Relaxed structures from a DFT study of Al(C2H5)3 adsorbed on Al-terminated θ-CuAl2(001) precovered with 6.2 I per nm²

They can include metastable forms and reference structures, such as a clean host or a free molecule. Learned potentials proposed many of the starting structures, and made any amorphous part.

A slab (Al65C6Cu24H15I9), relaxed in rev-vdW-DF2 with the first 48 atoms held:
119
Lattice="12.0884 0 0 0 12.0884 0 0 0 27.5" pbc="T T F"
Al 3.979 0.957 6
Al 10.023 0.957 6
Al 0.957 2.065 6
Al 7.001 2.065 6
Al 5.088 3.979 6
Al 11.132 3.979 6
Al 2.065 5.088 6
Al 8.11 5.088 6
Al 3.979 7.001 6
Al 10.023 7.001 6
Al 0.957 8.11 6
Al 7.001 8.11 6
Al 5.088 10.023 6
Al 11.132 10.023 6
Al 2.065 11.132 6
Al 8.11 11.132 6
Cu 0 0 7.218
Cu 6.044 0 7.218
Cu 3.022 3.022 7.218
Cu 9.066 3.022 7.218
Cu 0 6.044 7.218
Cu 6.044 6.044 7.218
Cu 3.022 9.066 7.218
Cu 9.066 9.066 7.218
Al 2.065 0.957 8.435
Al 8.11 0.957 8.435
Al 5.088 2.065 8.435
Al 11.132 2.065 8.435
Al 0.957 3.979 8.435
Al 7.001 3.979 8.435
Al 3.979 5.088 8.435
Al 10.023 5.088 8.435
Al 2.065 7.001 8.435
Al 8.11 7.001 8.435
Al 5.088 8.11 8.435
Al 11.132 8.11 8.435
Al 0.957 10.023 8.435
Al 7.001 10.023 8.435
Al 3.979 11.132 8.435
Al 10.023 11.132 8.435
Cu 0 0 9.653
Cu 6.044 0 9.653
Cu 3.022 3.022 9.653
Cu 9.066 3.022 9.653
Cu 0 6.044 9.653
Cu 6.044 6.044 9.653
Cu 3.022 9.066 9.653
Cu 9.066 9.066 9.653
Al 5.12 3.952 10.725
Al 0.936 8.139 10.722
Al 8.171 11.188 10.697
Al 8.103 5.07 10.838
Al 3.912 6.936 10.785
Al 10.029 6.964 10.801
Al 3.975 0.966 10.855
Al 10.039 0.985 10.944
Al 0.95 2.056 10.901
Al 6.996 2.077 10.882
Al 11.132 3.973 10.851
Al 2.057 5.068 10.9
Al 7.013 8.134 10.864
Al 5.111 10.048 10.874
Al 11.143 10.015 10.902
Al 2.067 11.144 10.871
Cu 6.057 0.037 12.111
Cu 3.022 3.029 12.136
Cu 0.012 6.033 12.114
Cu 6.063 6.05 12.095
Cu 9.11 9.026 12.078
Cu 3.045 9.087 12.095
Cu 9.032 3.047 12.178
Cu 12.068 12.059 12.235
Al 8.299 6.841 13.039
Al 5.092 8.105 12.984
Al 3.891 11.269 13.149
Al 0.861 3.872 13.189
Al 7.395 10.385 13.193
Al 8.151 0.951 13.3
Al 5.133 2.074 13.3
Al 4.345 4.763 13.252
Al 1.699 7.392 13.251
Al 11.124 8.119 13.289
Al 2.013 1.043 13.36
Al 11.031 2.017 13.371
Al 7.08 4.103 13.408
Al 10.221 4.972 13.45
Al 1.09 10.088 13.397
Al 10.078 10.986 13.38
I 3.057 6.145 15.248
I 6.245 9.054 15.256
I 9.695 1.471 15.687
I 1.572 2.193 15.723
I 10.362 9.538 15.705
I 5.492 1.084 15.778
I 2.195 10.311 15.804
I 7.066 4.893 15.903
I 11.048 5.338 15.912
H 3.886 3.833 17.356
H 4.907 10.607 17.843
H 7.689 0.268 18.225
H 3.24 0.383 18.393
H 8.388 2.756 18.359
C 3.822 3.942 18.451
H 3.631 5.009 18.663
H 2.927 3.384 18.772
H 5.967 4.018 18.809
Al 5.517 1.496 18.898
C 4.519 10.768 18.863
H 3.696 10.046 19.011
C 4.079 0.137 19.071
C 7.412 0.92 19.075
C 5.095 3.419 19.128
C 8.426 2.067 19.218
H 9.467 1.708 19.302
H 5.326 10.484 19.557
H 7.473 0.255 19.958
H 3.659 0.255 20.089
H 8.222 2.674 20.114
H 5.025 3.585 20.222

A slab (Al65C6Cu24H15I9), relaxed in rev-vdW-DF2 with the first 48 atoms held:
119
Lattice="12.0884 0 0 0 12.0884 0 0 0 27.5" pbc="T T F"
Al 3.979 0.957 6
Al 10.023 0.957 6
Al 0.957 2.065 6
Al 7.001 2.065 6
Al 5.088 3.979 6
Al 11.132 3.979 6
Al 2.065 5.088 6
Al 8.11 5.088 6
Al 3.979 7.001 6
Al 10.023 7.001 6
Al 0.957 8.11 6
Al 7.001 8.11 6
Al 5.088 10.023 6
Al 11.132 10.023 6
Al 2.065 11.132 6
Al 8.11 11.132 6
Cu 0 0 7.218
Cu 6.044 0 7.218
Cu 3.022 3.022 7.218
Cu 9.066 3.022 7.218
Cu 0 6.044 7.218
Cu 6.044 6.044 7.218
Cu 3.022 9.066 7.218
Cu 9.066 9.066 7.218
Al 2.065 0.957 8.435
Al 8.11 0.957 8.435
Al 5.088 2.065 8.435
Al 11.132 2.065 8.435
Al 0.957 3.979 8.435
Al 7.001 3.979 8.435
Al 3.979 5.088 8.435
Al 10.023 5.088 8.435
Al 2.065 7.001 8.435
Al 8.11 7.001 8.435
Al 5.088 8.11 8.435
Al 11.132 8.11 8.435
Al 0.957 10.023 8.435
Al 7.001 10.023 8.435
Al 3.979 11.132 8.435
Al 10.023 11.132 8.435
Cu 0 0 9.653
Cu 6.044 0 9.653
Cu 3.022 3.022 9.653
Cu 9.066 3.022 9.653
Cu 0 6.044 9.653
Cu 6.044 6.044 9.653
Cu 3.022 9.066 9.653
Cu 9.066 9.066 9.653
Al 5.126 3.947 10.714
Al 0.926 8.148 10.716
Al 8.175 11.196 10.697
Al 3.947 0.95 10.804
Al 3.911 6.938 10.785
Al 10.016 6.969 10.811
Al 0.95 2.051 10.888
Al 7.01 2.062 10.926
Al 11.124 3.969 10.872
Al 2.053 5.074 10.892
Al 8.108 5.066 10.869
Al 7.015 8.131 10.862
Al 5.112 10.037 10.86
Al 11.124 10.033 10.934
Al 2.039 11.13 10.863
Al 10.055 0.984 10.961
Cu 6.036 0.032 12.081
Cu 3.021 3.025 12.104
Cu 0.009 6.041 12.116
Cu 6.051 6.064 12.085
Cu 9.091 9.049 12.086
Cu 3.037 9.088 12.091
Cu 9.03 2.998 12.252
Cu 12.071 12.049 12.258
Al 5.08 8.107 12.991
Al 8.259 6.868 13.09
Al 3.86 11.297 13.062
Al 0.869 3.877 13.156
Al 4.341 4.738 13.237
Al 7.388 10.41 13.191
Al 5.1 2.054 13.267
Al 1.702 7.397 13.251
Al 11.127 8.138 13.256
Al 2.003 1.107 13.427
Al 11.077 2.013 13.398
Al 7.042 4.104 13.382
Al 10.17 5.006 13.401
Al 1.12 10.107 13.437
Al 8.028 0.981 13.467
Al 10.048 11.058 13.489
I 3.109 6.15 15.235
I 6.113 9.213 15.255
I 6.343 1.294 15.691
I 10.293 9.294 15.672
I 10.369 1.211 15.82
I 2.151 2.164 15.83
I 7.198 5.219 15.781
I 11.195 5.172 15.861
I 2.056 10.245 15.893
H 8.621 3.185 17.727
H 8.887 7.111 17.698
H 1.5 4.974 17.959
H 0.259 2.786 18.443
C 8.895 3.343 18.787
H 11.183 7.007 18.809
C 9.008 7.141 18.794
Al 10.496 4.519 18.853
C 1.418 4.554 18.976
H 9.928 1.421 19.066
C 0.178 3.66 19.116
H 8.956 8.201 19.095
H 8.029 3.877 19.221
H 2.36 4.014 19.176
C 10.316 6.464 19.228
H 8.127 6.638 19.223
H 8.183 1.334 19.371
C 9.072 1.98 19.478
H 1.383 5.411 19.668
H 0.155 3.22 20.134
H 10.433 6.561 20.327
H 9.259 2.089 20.557

A slab (Al65C6Cu24H15I9), relaxed in rev-vdW-DF2 with the first 48 atoms held:
119
Lattice="12.0884 0 0 0 12.0884 0 0 0 27.5" pbc="T T F"
Al 3.979 0.957 6
Al 10.023 0.957 6
Al 0.957 2.065 6
Al 7.001 2.065 6
Al 5.088 3.979 6
Al 11.132 3.979 6
Al 2.065 5.088 6
Al 8.11 5.088 6
Al 3.979 7.001 6
Al 10.023 7.001 6
Al 0.957 8.11 6
Al 7.001 8.11 6
Al 5.088 10.023 6
Al 11.132 10.023 6
Al 2.065 11.132 6
Al 8.11 11.132 6
Cu 0 0 7.218
Cu 6.044 0 7.218
Cu 3.022 3.022 7.218
Cu 9.066 3.022 7.218
Cu 0 6.044 7.218
Cu 6.044 6.044 7.218
Cu 3.022 9.066 7.218
Cu 9.066 9.066 7.218
Al 2.065 0.957 8.435
Al 8.11 0.957 8.435
Al 5.088 2.065 8.435
Al 11.132 2.065 8.435
Al 0.957 3.979 8.435
Al 7.001 3.979 8.435
Al 3.979 5.088 8.435
Al 10.023 5.088 8.435
Al 2.065 7.001 8.435
Al 8.11 7.001 8.435
Al 5.088 8.11 8.435
Al 11.132 8.11 8.435
Al 0.957 10.023 8.435
Al 7.001 10.023 8.435
Al 3.979 11.132 8.435
Al 10.023 11.132 8.435
Cu 0 0 9.653
Cu 6.044 0 9.653
Cu 3.022 3.022 9.653
Cu 9.066 3.022 9.653
Cu 0 6.044 9.653
Cu 6.044 6.044 9.653
Cu 3.022 9.066 9.653
Cu 9.066 9.066 9.653
Al 0.912 8.147 10.693
Al 8.181 11.19 10.691
Al 7.04 2.039 10.835
Al 0.894 2.148 10.773
Al 5.145 3.952 10.804
Al 8.134 5.086 10.82
Al 3.9 6.925 10.778
Al 10.039 7.003 10.801
Al 5.153 9.97 10.798
Al 2.057 11.142 10.832
Al 3.949 0.969 10.854
Al 10.048 0.959 10.902
Al 11.082 4.006 10.895
Al 7.02 8.093 10.913
Al 11.113 10.023 10.889
Al 1.991 5.092 10.96
Cu 3.039 3.118 12.139
Cu 6.083 6.036 12.142
Cu 2.999 9.092 12.079
Cu 9.066 9.062 12.063
Cu 0.008 12.007 12.141
Cu 6.059 12.085 12.053
Cu 9.078 2.958 12.213
Cu 11.991 5.983 12.251
Al 4.006 11.127 13.006
Al 1.939 1.118 13.123
Al 5.119 2.031 13.12
Al 8.418 6.805 13.08
Al 4.936 7.973 13.108
Al 11.206 2.005 13.233
Al 7.01 3.918 13.167
Al 1.522 7.49 13.222
Al 7.371 10.393 13.166
Al 11.049 8.267 13.277
Al 10.005 11.22 13.345
Al 7.952 1.021 13.437
Al 0.985 3.945 13.409
Al 4.293 4.854 13.421
Al 1.106 10.167 13.461
Al 10.186 4.728 13.657
I 3.821 0.738 15.25
H 9.868 3.228 15.249
I 3.177 6.845 15.176
I 6.032 9.333 15.219
I 9.941 9.627 15.608
I 11.279 0.956 15.66
I 5.709 4.326 15.739
H 12.043 7.518 15.75
H 8.514 4.154 15.781
C 9.619 4.18 15.756
Al 9.733 6.274 15.947
I 7.484 0.936 16.038
I 1.72 3.699 15.96
I 1.652 10.105 16.047
H 0.121 5.853 16.281
H 7.256 6.804 16.377
C 11.602 6.761 16.42
C 8.143 6.801 17.03
H 11.264 3.782 17.148
C 10.191 3.999 17.181
H 8.307 7.86 17.297
H 9.675 3.156 17.668
H 10.052 4.871 17.841
C 11.741 7.251 17.871
H 7.672 4.938 18.122
H 0.702 7.495 18.11
H 11.151 8.161 18.063
C 7.822 6.013 18.31
H 11.415 6.488 18.596
H 6.896 6.385 18.779
H 8.623 6.104 19.061

A slab (Al65C6Cu24H15I9), relaxed in rev-vdW-DF2 with the first 48 atoms held:
119
Lattice="12.0884 0 0 0 12.0884 0 0 0 27.5" pbc="T T F"
Al 3.979 0.957 6
Al 10.023 0.957 6
Al 0.957 2.065 6
Al 7.001 2.065 6
Al 5.088 3.979 6
Al 11.132 3.979 6
Al 2.065 5.088 6
Al 8.11 5.088 6
Al 3.979 7.001 6
Al 10.023 7.001 6
Al 0.957 8.11 6
Al 7.001 8.11 6
Al 5.088 10.023 6
Al 11.132 10.023 6
Al 2.065 11.132 6
Al 8.11 11.132 6
Cu 0 0 7.218
Cu 6.044 0 7.218
Cu 3.022 3.022 7.218
Cu 9.066 3.022 7.218
Cu 0 6.044 7.218
Cu 6.044 6.044 7.218
Cu 3.022 9.066 7.218
Cu 9.066 9.066 7.218
Al 2.065 0.957 8.435
Al 8.11 0.957 8.435
Al 5.088 2.065 8.435
Al 11.132 2.065 8.435
Al 0.957 3.979 8.435
Al 7.001 3.979 8.435
Al 3.979 5.088 8.435
Al 10.023 5.088 8.435
Al 2.065 7.001 8.435
Al 8.11 7.001 8.435
Al 5.088 8.11 8.435
Al 11.132 8.11 8.435
Al 0.957 10.023 8.435
Al 7.001 10.023 8.435
Al 3.979 11.132 8.435
Al 10.023 11.132 8.435
Cu 0 0 9.653
Cu 6.044 0 9.653
Cu 3.022 3.022 9.653
Cu 9.066 3.022 9.653
Cu 0 6.044 9.653
Cu 6.044 6.044 9.653
Cu 3.022 9.066 9.653
Cu 9.066 9.066 9.653
Al 0.928 2.103 10.716
Al 8.176 5.154 10.697
Al 5.125 9.992 10.715
Al 3.913 0.893 10.786
Al 10.014 0.924 10.811
Al 3.947 6.994 10.803
Al 7.014 2.087 10.858
Al 5.112 3.992 10.861
Al 11.128 3.989 10.93
Al 2.04 5.085 10.863
Al 0.952 8.093 10.887
Al 7.009 8.104 10.929
Al 11.124 10.012 10.874
Al 2.054 11.12 10.893
Al 8.106 11.107 10.869
Al 10.055 7.031 10.962
Cu 0.008 -0.001 12.111
Cu 6.054 0.017 12.087
Cu 3.041 3.043 12.092
Cu 9.092 3.012 12.081
Cu 6.033 6.074 12.081
Cu 3.019 9.069 12.109
Cu 12.072 6.007 12.262
Cu 9.026 9.041 12.252
Al 5.079 2.058 12.996
Al 8.252 0.843 13.08
Al 3.853 5.26 13.065
Al 0.858 9.919 13.147
Al 11.133 2.099 13.249
Al 7.38 4.362 13.19
Al 4.347 10.78 13.24
Al 1.707 1.347 13.25
Al 5.103 8.101 13.26
Al 1.125 4.061 13.438
Al 1.994 7.163 13.444
Al 11.068 8.052 13.41
Al 7.054 10.161 13.401
Al 10.147 11.071 13.383
Al 10.04 5.015 13.465
Al 8.025 7.026 13.484
I 3.119 0.101 15.232
I 6.152 3.121 15.259
I 10.317 3.29 15.659
I 6.278 7.296 15.681
I 10.296 7.31 15.834
I 7.209 11.175 15.83
I 11.22 11.216 15.819
I 2.089 4.177 15.888
I 2.11 8.194 15.861
H 8.809 1.235 17.584
H 0.447 1.407 17.991
H 8.832 9.368 18.015
H 1.532 11.145 17.978
C 9.041 1.074 18.655
C 0.34 0.696 18.833
Al 10.618 11.956 18.78
H 2.502 0.228 18.894
H 11.232 9.467 18.894
C 1.524 11.805 18.862
H 10.101 2.979 18.958
H 8.15 0.561 19.061
C 9.063 9.405 19.092
H 8.35 3.101 19.211
C 9.222 2.438 19.345
C 10.424 10.067 19.352
H 9.017 8.368 19.467
H 8.241 9.959 19.572
H 0.368 1.337 19.736
H 1.479 11.143 19.741
H 9.374 2.33 20.431
H 10.645 10.046 20.438

A slab (Al65C6Cu24H15I9), relaxed in rev-vdW-DF2 with the first 48 atoms held:
119
Lattice="12.0884 0 0 0 12.0884 0 0 0 27.5" pbc="T T F"
Al 3.979 0.957 6
Al 10.023 0.957 6
Al 0.957 2.065 6
Al 7.001 2.065 6
Al 5.088 3.979 6
Al 11.132 3.979 6
Al 2.065 5.088 6
Al 8.11 5.088 6
Al 3.979 7.001 6
Al 10.023 7.001 6
Al 0.957 8.11 6
Al 7.001 8.11 6
Al 5.088 10.023 6
Al 11.132 10.023 6
Al 2.065 11.132 6
Al 8.11 11.132 6
Cu 0 0 7.218
Cu 6.044 0 7.218
Cu 3.022 3.022 7.218
Cu 9.066 3.022 7.218
Cu 0 6.044 7.218
Cu 6.044 6.044 7.218
Cu 3.022 9.066 7.218
Cu 9.066 9.066 7.218
Al 2.065 0.957 8.435
Al 8.11 0.957 8.435
Al 5.088 2.065 8.435
Al 11.132 2.065 8.435
Al 0.957 3.979 8.435
Al 7.001 3.979 8.435
Al 3.979 5.088 8.435
Al 10.023 5.088 8.435
Al 2.065 7.001 8.435
Al 8.11 7.001 8.435
Al 5.088 8.11 8.435
Al 11.132 8.11 8.435
Al 0.957 10.023 8.435
Al 7.001 10.023 8.435
Al 3.979 11.132 8.435
Al 10.023 11.132 8.435
Cu 0 0 9.653
Cu 6.044 0 9.653
Cu 3.022 3.022 9.653
Cu 9.066 3.022 9.653
Cu 0 6.044 9.653
Cu 6.044 6.044 9.653
Cu 3.022 9.066 9.653
Cu 9.066 9.066 9.653
Al 3.929 0.914 10.691
Al 11.198 9.97 10.696
Al 0.972 2.063 10.804
Al 6.923 2.14 10.778
Al 11.157 3.978 10.825
Al 8.17 5.115 10.802
Al 3.918 6.918 10.767
Al 10.065 7.028 10.834
Al 5.08 10.012 10.836
Al 8.175 11.185 10.795
Al 10.042 0.972 10.909
Al 2.018 5.062 10.893
Al 0.979 8.111 10.906
Al 6.975 8.098 10.854
Al 2.041 11.127 10.889
Al 5.016 3.975 10.957
Cu 9.105 3.028 12.141
Cu 6.066 5.949 12.136
Cu 3.031 9.148 12.142
Cu 9.09 9.073 12.054
Cu 6.022 12.062 12.079
Cu 12.085 12.085 12.065
Cu 2.932 3.087 12.245
Cu 0.015 6.105 12.215
Al 7.037 10.031 13.005
Al 7.959 1.092 13.107
Al 11.43 2.244 13.084
Al 8.147 7.036 13.117
Al 4.966 7.948 13.112
Al 4.556 1.587 13.214
Al 10.034 5.145 13.17
Al 2.152 7.053 13.22
Al 10.425 10.736 13.196
Al 1.986 0.805 13.262
Al 7.316 4.212 13.415
Al 4.02 5.126 13.411
Al 10.978 8.032 13.445
Al 0.963 9.933 13.388
Al 4.118 10.998 13.455
Al 1.118 4.316 13.637
I 6.199 2.236 15.177
I 6.832 8.329 15.241
I 9.028 11.799 15.219
H 1.004 5.788 15.258
H 2.975 1.513 15.642
I 2.188 8.134 15.649
I 0.835 11.559 15.643
I 8.753 4.724 15.728
C 0.605 4.871 15.736
H 11.6 5.018 15.689
Al 0.679 2.756 15.907
H 3.155 3.219 16.012
I 4.722 5.391 15.975
I 10.493 8.121 16.043
I 4.663 11.053 16.038
C 2.585 2.318 16.289
H 10.391 1.897 16.486
C 11.192 2.378 17.067
C 1.09 5.015 17.201
H 10.79 3.37 17.336
H 2.182 5.098 17.252
H 0.651 5.932 17.626
C 2.9 1.949 17.747
H 3.985 1.807 17.892
H 0.779 4.188 17.86
H 2.41 1.01 18.049
H 11.819 0.563 18.151
C 11.45 1.58 18.354
H 2.58 2.732 18.451
H 10.525 1.473 18.945
H 0.106 2.067 19.003

A slab (Al65C6Cu24H15I9), relaxed in rev-vdW-DF2 with the first 48 atoms held:
119
Lattice="12.0884 0 0 0 12.0884 0 0 0 27.5" pbc="T T F"
Al 3.979 0.957 6
Al 10.023 0.957 6
Al 0.957 2.065 6
Al 7.001 2.065 6
Al 5.088 3.979 6
Al 11.132 3.979 6
Al 2.065 5.088 6
Al 8.11 5.088 6
Al 3.979 7.001 6
Al 10.023 7.001 6
Al 0.957 8.11 6
Al 7.001 8.11 6
Al 5.088 10.023 6
Al 11.132 10.023 6
Al 2.065 11.132 6
Al 8.11 11.132 6
Cu 0 0 7.218
Cu 6.044 0 7.218
Cu 3.022 3.022 7.218
Cu 9.066 3.022 7.218
Cu 0 6.044 7.218
Cu 6.044 6.044 7.218
Cu 3.022 9.066 7.218
Cu 9.066 9.066 7.218
Al 2.065 0.957 8.435
Al 8.11 0.957 8.435
Al 5.088 2.065 8.435
Al 11.132 2.065 8.435
Al 0.957 3.979 8.435
Al 7.001 3.979 8.435
Al 3.979 5.088 8.435
Al 10.023 5.088 8.435
Al 2.065 7.001 8.435
Al 8.11 7.001 8.435
Al 5.088 8.11 8.435
Al 11.132 8.11 8.435
Al 0.957 10.023 8.435
Al 7.001 10.023 8.435
Al 3.979 11.132 8.435
Al 10.023 11.132 8.435
Cu 0 0 9.653
Cu 6.044 0 9.653
Cu 3.022 3.022 9.653
Cu 9.066 3.022 9.653
Cu 0 6.044 9.653
Cu 6.044 6.044 9.653
Cu 3.022 9.066 9.653
Cu 9.066 9.066 9.653
Al 3.931 0.92 10.692
Al 11.198 9.968 10.699
Al 0.974 2.061 10.806
Al 6.92 2.142 10.775
Al 11.159 3.979 10.827
Al 8.171 5.119 10.802
Al 3.921 6.921 10.77
Al 10.064 7.032 10.833
Al 6.97 8.102 10.848
Al 5.076 10.016 10.835
Al 8.173 11.186 10.795
Al 10.041 0.97 10.908
Al 2.021 5.064 10.893
Al 0.98 8.112 10.904
Al 2.044 11.13 10.888
Al 5.014 3.977 10.959
Cu 9.103 3.03 12.142
Cu 6.065 5.951 12.137
Cu 3.03 9.15 12.142
Cu 9.087 9.078 12.054
Cu 6.014 12.066 12.08
Cu 12.086 12.085 12.064
Cu 2.932 3.089 12.242
Cu 0.012 6.107 12.214
Al 7.031 10.032 13.004
Al 7.955 1.094 13.104
Al 11.424 2.243 13.08
Al 8.14 7.043 13.116
Al 4.964 7.951 13.117
Al 4.54 1.579 13.221
Al 10.027 5.154 13.163
Al 2.151 7.051 13.22
Al 10.421 10.744 13.193
Al 1.968 0.816 13.282
Al 7.306 4.204 13.411
Al 4.016 5.127 13.413
Al 10.969 8.034 13.443
Al 0.957 9.925 13.377
Al 4.111 10.999 13.455
Al 1.114 4.315 13.631
I 6.188 2.233 15.177
I 6.828 8.328 15.244
I 9.025 11.799 15.217
H 0.997 5.786 15.255
I 2.181 8.133 15.647
I 0.841 11.556 15.634
H 2.976 1.523 15.669
I 8.73 4.74 15.721
C 0.593 4.871 15.733
H 11.589 5.021 15.679
Al 0.665 2.755 15.901
I 4.711 5.39 15.976
I 10.485 8.128 16.043
I 4.657 11.05 16.038
H 3.138 3.223 16.075
C 2.564 2.315 16.319
H 10.343 1.959 16.432
C 11.156 2.387 17.038
C 1.071 5.016 17.199
H 10.792 3.387 17.331
H 2.162 5.111 17.253
H 0.622 5.928 17.626
C 2.839 1.921 17.779
H 0.768 4.184 17.856
H 3.92 1.777 17.951
H 11.675 0.512 18.075
H 2.342 0.979 18.053
C 11.358 1.541 18.304
H 2.501 2.694 18.487
H 10.422 1.466 18.881
H 0.031 1.97 18.974

A slab (Al65C6Cu24H15I9), relaxed in rev-vdW-DF2 with the first 48 atoms held:
119
Lattice="12.0884 0 0 0 12.0884 0 0 0 27.5" pbc="T T F"
Al 3.979 0.957 6
Al 10.023 0.957 6
Al 0.957 2.065 6
Al 7.001 2.065 6
Al 5.088 3.979 6
Al 11.132 3.979 6
Al 2.065 5.088 6
Al 8.11 5.088 6
Al 3.979 7.001 6
Al 10.023 7.001 6
Al 0.957 8.11 6
Al 7.001 8.11 6
Al 5.088 10.023 6
Al 11.132 10.023 6
Al 2.065 11.132 6
Al 8.11 11.132 6
Cu 0 0 7.218
Cu 6.044 0 7.218
Cu 3.022 3.022 7.218
Cu 9.066 3.022 7.218
Cu 0 6.044 7.218
Cu 6.044 6.044 7.218
Cu 3.022 9.066 7.218
Cu 9.066 9.066 7.218
Al 2.065 0.957 8.435
Al 8.11 0.957 8.435
Al 5.088 2.065 8.435
Al 11.132 2.065 8.435
Al 0.957 3.979 8.435
Al 7.001 3.979 8.435
Al 3.979 5.088 8.435
Al 10.023 5.088 8.435
Al 2.065 7.001 8.435
Al 8.11 7.001 8.435
Al 5.088 8.11 8.435
Al 11.132 8.11 8.435
Al 0.957 10.023 8.435
Al 7.001 10.023 8.435
Al 3.979 11.132 8.435
Al 10.023 11.132 8.435
Cu 0 0 9.653
Cu 6.044 0 9.653
Cu 3.022 3.022 9.653
Cu 9.066 3.022 9.653
Cu 0 6.044 9.653
Cu 6.044 6.044 9.653
Cu 3.022 9.066 9.653
Cu 9.066 9.066 9.653
Al 0.92 8.143 10.695
Al 8.188 11.198 10.685
Al 7.046 2.044 10.845
Al 0.897 2.145 10.785
Al 5.145 3.951 10.798
Al 8.128 5.082 10.811
Al 3.901 6.93 10.777
Al 10.033 6.993 10.802
Al 5.147 9.984 10.811
Al 2.059 11.144 10.822
Al 3.952 0.976 10.859
Al 10.051 0.971 10.913
Al 11.084 4.01 10.908
Al 7.007 8.106 10.897
Al 11.12 10.017 10.886
Al 1.997 5.092 10.952
Cu 6.059 0.011 12.058
Cu 3.042 3.117 12.14
Cu 6.061 6.041 12.127
Cu 3.011 9.105 12.078
Cu 9.068 9.055 12.059
Cu 0.005 12.006 12.138
Cu 9.083 2.979 12.231
Cu 12.01 5.998 12.25
Al 8.357 6.816 13.05
Al 3.988 11.161 13.018
Al 1.954 1.1 13.13
Al 5.134 2.049 13.132
Al 4.934 7.978 13.116
Al 7.355 10.383 13.144
Al 11.196 2.002 13.248
Al 7.027 3.952 13.193
Al 1.534 7.517 13.231
Al 11.061 8.255 13.257
Al 9.999 11.193 13.334
Al 7.968 1.018 13.44
Al 0.971 3.937 13.378
Al 4.308 4.844 13.427
Al 1.131 10.189 13.464
Al 10.145 4.852 13.646
I 3.183 6.83 15.175
I 6.071 9.312 15.224
I 3.856 0.786 15.288
H 10.18 3.371 15.285
I 10.011 9.498 15.588
I 11.266 0.905 15.667
H 8.639 4.063 15.751
C 9.728 4.22 15.834
I 5.778 4.389 15.752
I 1.652 3.714 15.935
I 7.499 0.95 16.04
I 1.697 10.117 16.048
H 0.106 7.462 16.105
Al 9.901 6.229 16.256
H 7.41 6.83 16.445
C 11.711 6.785 16.829
H 0.251 5.882 16.853
C 8.235 6.806 17.175
H 11.25 3.717 17.336
C 10.181 3.954 17.299
H 8.397 7.86 17.46
H 9.608 3.102 17.697
H 10.006 4.79 18.004
H 7.623 4.952 18.211
C 11.701 7.442 18.22
H 11.082 8.352 18.251
C 7.791 6.019 18.42
H 0.629 7.737 18.53
H 6.844 6.416 18.825
H 11.313 6.757 18.992
H 8.536 6.079 19.229

A slab (Al64Cu24I9), relaxed in rev-vdW-DF2 with the first 48 atoms held:
97
Lattice="12.0884 0 0 0 12.0884 0 0 0 27.5" pbc="T T F"
Al 3.979 0.957 6
Al 10.023 0.957 6
Al 0.957 2.065 6
Al 7.001 2.065 6
Al 5.088 3.979 6
Al 11.132 3.979 6
Al 2.065 5.088 6
Al 8.11 5.088 6
Al 3.979 7.001 6
Al 10.023 7.001 6
Al 0.957 8.11 6
Al 7.001 8.11 6
Al 5.088 10.023 6
Al 11.132 10.023 6
Al 2.065 11.132 6
Al 8.11 11.132 6
Cu 0 0 7.218
Cu 6.044 0 7.218
Cu 3.022 3.022 7.218
Cu 9.066 3.022 7.218
Cu 0 6.044 7.218
Cu 6.044 6.044 7.218
Cu 3.022 9.066 7.218
Cu 9.066 9.066 7.218
Al 2.065 0.957 8.435
Al 8.11 0.957 8.435
Al 5.088 2.065 8.435
Al 11.132 2.065 8.435
Al 0.957 3.979 8.435
Al 7.001 3.979 8.435
Al 3.979 5.088 8.435
Al 10.023 5.088 8.435
Al 2.065 7.001 8.435
Al 8.11 7.001 8.435
Al 5.088 8.11 8.435
Al 11.132 8.11 8.435
Al 0.957 10.023 8.435
Al 7.001 10.023 8.435
Al 3.979 11.132 8.435
Al 10.023 11.132 8.435
Cu 0 0 9.653
Cu 6.044 0 9.653
Cu 3.022 3.022 9.653
Cu 9.066 3.022 9.653
Cu 0 6.044 9.653
Cu 6.044 6.044 9.653
Cu 3.022 9.066 9.653
Cu 9.066 9.066 9.653
Al 0.926 2.104 10.714
Al 8.179 5.157 10.692
Al 5.125 9.993 10.715
Al 3.91 0.888 10.784
Al 10.016 0.923 10.804
Al 3.946 6.994 10.805
Al 7.015 2.089 10.86
Al 5.112 3.992 10.859
Al 11.129 3.99 10.929
Al 2.039 5.085 10.863
Al 0.949 8.1 10.889
Al 7.011 8.107 10.929
Al 11.121 10.016 10.889
Al 2.05 11.116 10.898
Al 8.107 11.105 10.862
Al 10.058 7.035 10.964
Cu 0.007 -0.001 12.112
Cu 6.063 0.015 12.091
Cu 3.038 3.04 12.09
Cu 9.098 3.011 12.079
Cu 6.035 6.074 12.078
Cu 3.021 9.073 12.112
Cu 12.071 6.008 12.26
Cu 9.029 9.048 12.26
Al 5.081 2.057 12.984
Al 8.278 0.831 13.061
Al 3.855 5.255 13.061
Al 1.708 1.343 13.246
Al 7.384 4.361 13.181
Al 0.866 9.932 13.183
Al 4.368 10.771 13.248
Al 11.131 2.094 13.253
Al 5.117 8.107 13.254
Al 1.116 4.054 13.429
Al 1.997 7.156 13.429
Al 11.078 8.056 13.404
Al 7.078 10.182 13.431
Al 10.179 11.062 13.429
Al 10.044 5.009 13.473
Al 8.031 7.02 13.473
I 3.118 0.095 15.233
I 6.142 3.121 15.245
I 10.297 3.254 15.672
I 6.278 7.274 15.673
I 10.305 7.281 15.825
I 2.122 8.19 15.846
I 11.213 11.189 15.846
I 2.082 4.189 15.879
I 7.21 11.149 15.881
